Computed values

Calculations on Cd3MgZn2Se5Te [Cm] with HSE06 yield a formation energy of -0.9 eV per atom.
With PBEsol, we obtain for yttrium oxide (YO) [R-3m] a formation energy of -3.0 eV per atom.
Calculations on the Pd-Pt-Sn compound Pd5PtSn8 [P2/m] with PBEsol yield a formation energy of -0.5 eV per atom.
With SCAN, we obtain for calcium magnesium sulfide (Ca4MgS5) [Immm] (remark: doubtful: it includes the strain energy of another functional's geometry) a formation energy of -2.3 eV per atom.
Calculations on YLuHf4C3N3 [P2/m] with r2SCAN yield a formation energy of -1.6 eV per atom.
With PBEsol, we obtain for Sc12Ir2Te3Se [P-6] a formation energy of -0.9 eV per atom.
With r2SCAN, we obtain for the Ti-Rh-Pt compound Ti3Rh2Pt2 [C2/m] a formation energy of -0.9 eV per atom.
Calculations on Pb2SSe [Fmmm] with PET-MAD-S 1.6 (machine-learned potential) yield a formation energy of -0.7 eV per atom.
Calculations on gold silver germanide (Au6Ag5Ge) [C2/m] with r2SCAN yield a formation energy of 0.0 eV per atom.
Calculations on ScZrCoGe2 [C2/m] with r2SCAN yield a formation energy of -0.8 eV per atom.
With optB86b-vdW, we obtain for scandium indium aluminum nitride (Sc4InAl3N8) [R3m] (remark: doubtful: it includes the strain energy of another functional's geometry) a formation energy of -1.5 eV per atom.
With PBEsol, we obtain for the Zr-Pd-Zn compound ZrPd2Zn2 [P4/mbm] a formation energy of -0.5 eV per atom.